compound; symmetry; case; method; result
Ca₃Mg₈La; #160; Mn incorporated on the Mg sublattice (Mn_Mg) (site 1 of 4), 1/32 substitution; DFT-PBEsol; "density of states within about 0.4 eV of the Fermi energy 0.779 states/eV per atom; electron spin polarization in an energy window around EF -4.54 %; total magnetization of the cell 3.941 Bohr magnetons; largest single-site spin moment (m_max) 3.993 Bohr magnetons"
PtTa₂S₄Se₂; -; Cl incorporated on the Se sublattice (Cl_Se) in a sheet, 1/10 substitution; DFT (r2SCAN); energy of substitution -0.28 eV